First-principles data

Crystal & Case & Functional & Remark & Result \\
\hline
•Si≡O3 defect near the interface of SiO2 on Si-strained Si0.75Ge0.25(001) & 3.6 Å into the amorphous SiO2 from interface 2, total charge 0, reaction: Si-H + H2S → Si-SH + H2 & r2SCAN + harmonic transition-state theory & one path at one site in one model; only H's modes are counted; no tunnelling; not checked against measurements & kinetic isotope effect on the forward rate, hydrogen over deuterium (at 125 °C) 3.0; kinetic isotope effect on the forward rate, hydrogen over deuterium (at 400 °C) 2.1 \\
missing O atom near the interface of a SiO2 film on Si(001) & 0.0 Å into the Si from interface 1, total charge 0, reaction: among the atoms of Si-Si + HCl, a step that breaks Si-Si and Cl-H and forms Si-H, Si-H and Si-Cl & r2SCAN + harmonic transition-state theory & one path at one site in one model; a more direct path may be much lower; only H's modes are counted; no tunnelling; not checked against measurements & kinetic isotope effect on the forward rate, hydrogen over deuterium (at 125 °C) 2.4; kinetic isotope effect on the forward rate, hydrogen over deuterium (at 400 °C) 1.8; kinetic isotope effect on the reverse rate, hydrogen over deuterium (at 125 °C) 2.1; kinetic isotope effect on the reverse rate, hydrogen over deuterium (at 400 °C) 1.7 \\